DFT results

At the DFT (r2SCAN) level, rock-salt KH shows a mass per unit volume of 1.47 g/cm³, an E$_{compound}$ − E$_{competing}$ phases of -85 meV per atom and a cohesive energy of the solid of 1.88 eV per atom. In the lab, KH (Fm-3m) shows a density of 1.43 g/cm³ (B1) and a cohesive energy of 1.89 eV per atom.
At the DFT-PBEsol level, Na2BeB2O5 [C2/c] shows a mass per unit volume of 2.49 g/cm³.
According to DFT (r2SCAN), LaTiOsO$_{6}$ [P312, No. 149] has a mass per unit volume of 6.52 g/cm³ and a cohesive energy of the solid of 6.40 eV per atom.
According to DFT (r2SCAN), KBaLaI$_{6}$ [Fdd2, No. 43] has a mass per unit volume of 3.46 g/cm³, an E$_{compound}$ − E$_{competing}$ phases of 45 meV per atom and a cohesive energy of the solid of 3.43 eV per atom.
At the r²SCAN+U level, cubic SrVO$_{3}$ [Pm$\bar{3}$m, No. 221] shows a mass per unit volume of 5.45 g/cm³ and an electronic DOS g(E$_{F}$) of 0.272 per eV per atom.
At the r²SCAN+rVV10 level, Ge(AsO$_{4}$)(OH)·H$_{2}$O [P$\bar{1}$, No. 2] shows a mass per unit volume of 3.74 g/cm³, an E$_{compound}$ − E$_{competing}$ phases of 24 meV per atom and a cohesive energy of the solid of 4.18 eV per atom.
At the hybrid DFT (HSE06) level, Ag$_{7}$F$_{5}$ [P$\bar{1}$, No. 2] shows a mass per unit volume of 7.53 g/cm³ and an E$_{compound}$ − E$_{competing}$ phases of 37 meV per atom.
According to DFT-PBE, ZrWFe [Cmcm, No. 63] has a mass per unit volume of 11.16 g/cm³, an E$_{compound}$ − E$_{competing}$ phases of 91 meV per atom, a cohesive energy of the solid of 6.63 eV per atom and an electronic DOS g(E$_{F}$) of 0.97 per eV per atom.
According to DFT-PBE, GaSeCl [Pnnm] has a mass per unit volume of 3.34 g/cm³, an E$_{compound}$ − E$_{competing}$ phases of -40 meV per atom and a cohesive energy of the solid of 3.10 eV per atom. As measured, GaSeCl (phase not stated) has a density of 3.54 g/cm³.
At the optB86b-vdW level, orthorhombic AuTe2Br [#63] shows a mass per unit volume of 7.74 g/cm³, an E$_{compound}$ − E$_{competing}$ phases of -37 meV per atom and an electronic DOS g(E$_{F}$) of 0.10 per eV per atom.
At the DFT (r2SCAN) level, rhombohedral PtEu2AsCl [#160] shows a mass per unit volume of 8.10 g/cm³, an E$_{compound}$ − E$_{competing}$ phases of 61 meV per atom, a cohesive energy of the solid of 4.51 eV per atom and an electronic DOS g(E$_{F}$) of 0.31 per eV per atom.
At the r²SCAN+rVV10 level, Cs$_{2}$CrP$_{2}$ [P$\bar{1}$, No. 2] shows a mass per unit volume of 3.95 g/cm³, an E$_{compound}$ − E$_{competing}$ phases of 41 meV per atom and a cohesive energy of the solid of 2.98 eV per atom.